Simulation summary

| crystal | system | theory | remark | energy above the lowest structure found for this film [meV per cation] |
|---|---|---|---|---|
| free-standing HfO₂ slab (parent phase: tetragonal P42/nmc, orientation: (101), cation layers: 5) | indexed on a 3.6 × 3.6 × 5.2 Å cell, with 4 H2O taken up on each face per 45 Å² cell | r2SCAN+rVV10 | not checked against measurements; it may have no barrier to the lower form; only metastable | 35 |